trigonal NiCu$_2$ (P$\bar{3}$m1), point defect V$_\text{Ni}^{0}$, 27-atom cell, Cu-rich by PET-OMat-S (machine-learned potential) → formation energy 1.5 eV
monoclinic NaTi$_5$Se$_8$ (C2/m), point defect Na$_\text{i}^{0}$, 28-atom cell, from the pure elements by HSE06 hybrid DFT (remark: doubtful: it includes the strain energy of another functional's geometry) → formation energy -0.5 eV
orthorhombic Mg$_2$Cu$_5$Ga$_4$ (Fmmm), point defect V$_\text{Cu}^{0}$ (site 3 of 3), 33-atom cell, from the pure elements by r2SCAN meta-GGA → formation energy 0.7 eV
monoclinic MgCd$_3$ZnTe$_5$ (Cm), point defect V$_\text{Te}^{0}$ (next to 3 Cd and 1 Mg), 30-atom cell, from the pure elements by DFT-LDA (remark: doubtful) → formation energy 2.6 eV
rhombohedral Hf$_4$TaC$_5$ (R$\bar{3}$m), point defect Ta$_\text{Hf}^{0}$ (site 1 of 2), 30-atom cell, from the pure elements by OFR2 (remark: doubtful: it includes the strain energy of another functional's geometry) → formation energy 0.7 eV
Ga3Al3P4Sb2 (Cm), neutral Al vacancy (site 3 of 3), 36-atom cell, from the pure elements by DFT (PBEsol) → formation energy 2.6 eV
In2Ga4PAs5 (Cm), neutral In vacancy (next to 2 As and 2 P), 36-atom cell, from the pure elements by r2SCAN meta-GGA → formation energy 4.1 eV
ordered HfS$_{0.5}$Se$_{1.5}$, point defect V$_\text{Hf}^{0}$ (site 3 of 3) in a sheet, 36-atom cell, from the pure elements by PET-OMat-S+D3(BJ) (machine-learned potential) → formation energy 7.1 eV
Ga$_6$Te$_4$SeS, point defect V$_\text{Te}^{0}$ (site 4 of 4) in a sheet, 60-atom cell, from the pure elements by SevenNet-0 (machine-learned potential) → formation energy 1.5 eV
Nb1 Ru2 Ta2 W1 (Cmmm), neutral Nb-on-Ru antisite (NbRu), 24-atom supercell, referenced to the pure elements by DFT (PBEsol) → formation energy 0.0 eV
monoclinic In$_8$Te$_2$Se$_3$S$_3$ (Pm), point defect V$_\text{In}^{0}$ (site 4 of 8), 32-atom cell, from the pure elements by MACE-MPA-0+D3(BJ) (machine-learned potential) → formation energy 1.9 eV
monoclinic In$_2$AlAs$_3$ (P2$_1$), point defect As$_\text{i}^{0}$, 48-atom cell, from the pure elements by r2SCAN+D4 (remark: doubtful: it includes the strain energy of another functional's geometry) → formation energy 3.2 eV
monoclinic La$_4$CSe$_3$ (P2/c), point defect V$_\text{Se}^{0}$ (site 3 of 3), 32-atom cell, from the pure elements by HSE06 hybrid DFT (remark: doubtful: it includes the strain energy of another functional's geometry) → formation energy 4.8 eV
tetragonal Sr$_{11}$Ca (P4/mmm), point defect V$_\text{Sr}^{0}$ (site 2 of 5), 24-atom cell, Sr-rich by DFT-LDA (remark: doubtful: it includes the strain energy of another functional's geometry) → formation energy 1.6 eV
trigonal Si$_5$C$_3$ (P3m1), point defect C$_\text{i}^{0}$, 32-atom cell, Si-rich by DFT-LDA (remark: doubtful: it includes the strain energy of another functional's geometry) → formation energy 1.5 eV
tetragonal NiAu$_4$Cu$_2$ (I4/mmm), point defect V$_\text{Ni}^{0}$, 28-atom cell, from the pure elements by vdW-DF-cx (remark: doubtful: it includes the strain energy of another functional's geometry) → formation energy 0.8 eV
tetragonal Y$_2$Ir$_4$GeSi$_3$ (P$\bar{4}$m2), point defect V$_\text{Ir}^{0}$ (site 2 of 3), 30-atom cell, from the pure elements by HSE06 hybrid DFT (remark: doubtful: it includes the strain energy of another functional's geometry) → formation energy 2.9 eV
triclinic NbW$_3$Al$_2$N$_6$ (P1), point defect C$_\text{i}^{0}$, 36-atom cell, from the pure elements by r2SCAN meta-GGA → formation energy 1.1 eV
monoclinic In$_3$GaS$_4$Te$_2$ (Cm), point defect V$_\text{In}^{0}$ (site 3 of 3), 30-atom cell, from the pure elements by AM05 (remark: doubtful: it includes the strain energy of another functional's geometry) → formation energy 1.8 eV
trigonal In$_7$GaTe$_3$Se$_5$ (P3m1), point defect V$_\text{Se}^{0}$ (site 2 of 5), 48-atom cell, from the pure elements by HSE06+D3(BJ) (remark: doubtful: it includes the strain energy of another functional's geometry) → formation energy 3.1 eV
Nb2CuC (P63/mmc), neutral C vacancy, 32-atom cell, from the pure elements by OFR2 (remark: doubtful: it includes the strain energy of another functional's geometry) → formation energy 2.6 eV
Ru4Zn2GaGe (P4/mmm), neutral Zn vacancy (site 1 of 2), 32-atom cell, from the pure elements by r2SCAN+SOC (remark: doubtful: it includes the strain energy of another functional's geometry) → formation energy 2.0 eV
cubic ordered Hf$_{0.5}$Zr$_{0.5}$V$_2$ (F$\bar{4}$3m), point defect v$_\text{Hf}^{0}$, 24-atom cell, from the pure elements by r2SCAN meta-GGA → formation energy 2.9 eV
trigonal MoSTe (P3m1), point defect Mo$_\text{Te}^{0}$ (site 1 of 3), 36-atom cell, from the pure elements by SevenNet-l3i5 (machine-learned potential) (remark: doubtful: it includes the strain energy of another functional's geometry) → formation energy 2.3 eV
monoclinic Rb$_2$KYF$_6$, point defect K$_\text{i}^{0}$, 40-atom cell, from the pure elements by PET-OMat-S (machine-learned potential) → formation energy 0.5 eV
orthorhombic CuRhSiS$_4$ (Imma), point defect V$_\text{Rh}^{0}$, 56-atom cell, from the pure elements by r2SCAN meta-GGA → formation energy 4.1 eV
triclinic In$_6$GaNAs$_6$ (P1), point defect V$_\text{As}^{0}$ (site 4 of 6), 42-atom cell, from the pure elements by MACE-MPA-0+D3(BJ) (machine-learned potential) → formation energy 1.3 eV
Pb2Cd2SSe3 (P1), neutral Se vacancy (site 1 of 3), 32-atom cell, from the pure elements by DFT (PBEsol) → formation energy 2.3 eV
rhombohedral Na$_2$Li$_2$SrP$_2$ (R$\bar{3}$m), point defect Na$_\text{Li}^{0}$, 49-atom cell, from the pure elements by MACE-MPA-0+D3(BJ) (machine-learned potential) → formation energy 0.8 eV
cubic VIrCoGa (F$\bar{4}$3m), point defect v$_\text{Ga}^{0}$, 32-atom cell, from the pure elements by DFT (PBEsol) → formation energy 2.3 eV
Sb3Se4 (R-3m), neutral Se vacancy (6-fold site), 49-atom cell, Se-rich by HSE06+D3(BJ) (remark: doubtful: it includes the strain energy of another functional's geometry) → formation energy -1.1 eV
monoclinic MgMnBi$_2$S$_4$Cl$_2$ (C2/m), point defect Cl$_\text{i}^{0}$, 30-atom cell, from the pure elements by PET-OMat-S (machine-learned potential) (remark: not the ground state) → formation energy 0.3 eV